DFT results

- Sm₄Re₃Al₅ (#11), (021) slab: r2SCAN specific surface energy 1.49 J m-2
- K₂BiPaO₆ (#225): PBEsol density ρ 6.61 g/cc, formation energy with respect to competing phases -10 meV per atom
- VNi12CuZn2 (P4/mmm): r2SCAN mean atomic volume 10.9 Å³/atom
- Ba₂MgH₆ (#186): r²SCAN+rVV10 formation energy -0.59 eV/atom
- Na₂MgSnSi₄O₁₂ (#5), (20-1) slab: r2SCAN specific surface energy 2.28 J m-2
- B20 iron germanide: r2SCAN shear modulus G 66 GPa, Young's modulus of elasticity 164 GPa
- Co₄NbTe₄ (#87), spin polarization neglected: r2SCAN density ρ 8.15 g/cc, cohesive energy (E_coh) 3.78 eV/atom, electronic density of states at the Fermi level N(E_F) 1.071 per eV per atom
- Ba₃AlO₃NHF (#62): G0W0 with the Bethe-Salpeter equation (from r²SCAN) calculated optical band gap (G0W0-BSE) 4.92 eV, lowest direct exciton energy (G0W0+BSE) 4.92 eV, calculated excitonic binding energy entering the optical bandgap 0.70 eV
- Rb2Sc2Te3S (R3m), (01-18) surface: r²SCAN+rVV10 specific surface energy 0.36 J m-2
- RaBON (#161): r²SCAN+D4 mean atomic volume 16.5 Å³/atom
- FeSbS (#14): rev-vdW-DF2 formation energy -0.43 eV/atom
- Na₂CaAl₂SiO₄(PO₄)₂ (#142): r2SCAN compression modulus 149 GPa